At the DFT-r2SCAN level, Hg3AsS4Cl (space group P63mc, #186) shows an electron mass (in the ab plane) of 0.28 m_e and an electron mass (along c) of 1.5 m_e.